When HfNI [R-3m] is calculated with rev-vdW-DF2, the net moment is 0.0 μB per atom.